DFT results

At the ωB97M-V without VV10//ωB97X-D3(BJ) level, gaseous Mn(OH)(acac) (name: (acetylacetonato)(hydroxo)manganese) shows a molecular dipole moment of 4.19 D.
At the ωB97M-V without VV10//ωB97X-D3(BJ) level, gaseous ScH(tBu)2 (name: bis(tert-butyl)hydridoscandium) shows a molecular dipole moment of 1.87 D.